We ran PBE on a K dopant on a Sr site in strontium hafnium titanium oxide (Sr2HfTiO6) [I4/m, #87] (1 of 6 replaced) and found that its lattice constant a is 5.701 angstrom, its lattice constant c is 8.112 angstrom, its average of the 12 shortest interatomic distances from the doping site is 2.905 angstrom and its change in average atomic volume is 0.822 %.